Computed values

Compound, Space group, System, Theory, Remark, Result
USbBi, P4/nmm, "germanium on the antimony site, substituted fraction x = 1/8", PBEsol, -, DOS within ~0.4 eV of E_F 2.261 states/eV per atom; spin polarisation near the Fermi level 2.09 %; net μ_spin per cell 0.450 Bohr magnetons; largest local magnetic moment (spin contribution) 1.970 Bohr magnetons
Pt3Ni4Al7, P4/mmm, -, BLYP, -, DOS within ~0.4 eV of E_F 0.397 states/eV per atom
tetragonal U3Si, -, -, TM, -, DOS within ~0.4 eV of E_F 2.130 states/eV per atom
NbPt3, Pmmn, -, PBEsol, -, DOS within ~0.4 eV of E_F 0.599 states/eV per atom
Mg4Rh2Ag3, P-3m1, "neutral magnesium on the rhodium site, 36-atom simulation cell", r2SCAN, -, DOS within ~0.4 eV of E_F 0.317 states/eV per atom
U2Rh2In, P4/mbm, -, HSE06, -, DOS within ~0.4 eV of E_F 0.608 states/eV per atom; spin polarisation near the Fermi level 20.05 %; largest local magnetic moment (spin contribution) 1.887 Bohr magnetons
Fe7InCN, F-43m, -, PBEsol+SOC, -, DOS within ~0.4 eV of E_F 1.139 states/eV per atom; largest local magnetic moment (spin contribution) 3.036 Bohr magnetons; highest atom-resolved orbital moment m_L in absolute value 0.105 Bohr magnetons
Fe11Co, P-6m2, "Ga substituting for Fe (site 1 of 6), 2.27% Ga", PBEsol, "doubtful: the cells may be in different spin or electronic states, so their differences needn't come from the stated change", DOS within ~0.4 eV of E_F 1.213 states/eV per atom; spin polarisation near the Fermi level 3.97 %; net μ_spin per cell 9.201 Bohr magnetons; largest local magnetic moment (spin contribution) 1.486 Bohr magnetons